[HSE] Ga dangling bond (backed by three N) with added Cl near the interface of Al2O3 on Al0.25Ga0.75N(0001), d = 0.8 Å into Al0.25Ga0.75N, interface 1: Ga-polar Al0.25Ga0.75N(0001)/Al2O3 (remark: one site in one model; a metastable level; a lower structure may be missing; the passivant also bonds to other atoms; this method missed its lab check): thermodynamic charge transition level ε(+2/+1) referenced to the Al0.25Ga0.75N valence band maximum = 0.18 eV
[r²SCAN] an N vacancy near the interface of Si3N4 on the polar faces of Al0.25Ga0.75N, 3.4 Å into the amorphous Si3N4 from interface 1, the metal face, (0001), of Al0.25Ga0.75N against Si3N4, at a site bonded to 3 Si (remark: one site in one model; includes a wider rearrangement of the stack; the same calculation in HSE06 missed its lab check): thermodynamic charge transition level ε(+1/0) referenced to the Al0.25Ga0.75N valence band maximum = 2.27 eV, thermodynamic charge transition level ε(0/-1) referenced to the Al0.25Ga0.75N valence band maximum = 2.47 eV